Calculated properties

Task: estimate the HSE06 result for the H-F pair (H_i–F_O) in rhombohedral LaAlO3 in R-3c (minimum-energy configuration at every charge state) (remark: rough, as the host's stress is far from linear; the pair may not be bound; it may have changed its form; not checked against measurements).
Answer: formation energy at -1% strain under [100] uniaxial stress relative to the unstrained crystal, charge state +2, energetically most favourable orientation, Fermi level at the valence band maximum 106 meV